Computed values

DFT (PBEsol) run on hydroxylated (101) face of α-cristobalite SiO2 with 4.9 OH nm⁻² present as single silanols, band of the O-H stretch of OH bonded to Si (2 modes per cell) at the reacting site before the step O-H* + InMe3 → O-InMe2* + CH4, 1.6 nm² cell finished: mean internuclear distance r of the bonds taking part in the stretch = 0.979 Å
LAK on r²SCAN geometries run on low-density a-InGaZnO4 (ρ = 5.53 g/cm³), O atom (bonded to 3 In and 1 Ga at 1.84 to 2.61 Å), defect-free, quenched sample 5 (remark: such values missed their lab check; a learned potential made the glass) finished: ¹⁷O QCC (C_Q) = 3.27 MHz